Simulation summary

With GGA-PBE, we obtain for In (Im-3m) an electronic density of states near the Fermi level (within about 0.2 eV) of 0.470 states/eV per atom and a mean magnitude of the group velocity on the Fermi surface of 14.53 10⁵ m/s.
With r²SCAN+rVV10+SOC, we obtain for MnP-type PdSi(001) surface (Pnma) (18.3 Å thick layer) an electronic density of states near the Fermi level (within about 0.2 eV) of 0.319 states/eV per atom.